Relaxed structures from a DFT study of the etch step *Ti + *F → TiF(g) (the Ti is an adatom, and takes F from the terrace) on Ti(0001) with 0.8 F per nm² on its terrace

They can include metastable forms and reference structures, such as a clean host or a free molecule. Learned potentials proposed many of the starting structures, and made any amorphous part.

A molecule (1 F and 1 Ti atoms, net moment 3 μB), relaxed in r2SCAN+rVV10:
2
pbc="F F F"
Ti -0.005 0.897 -0.07
F 0.005 -0.897 0.07
